DFT results

formula & symmetry & theory & DOS near EF (about ±0.4 eV) [states/eV per atom] \\
\hline
hR24-tungsten triboride & R-3m, No. 166 & DFT (PBEsol) & 0.105 \\
Ti6Ni3AgAl2 & I4mm & r²SCAN+rVV10 & 1.056 \\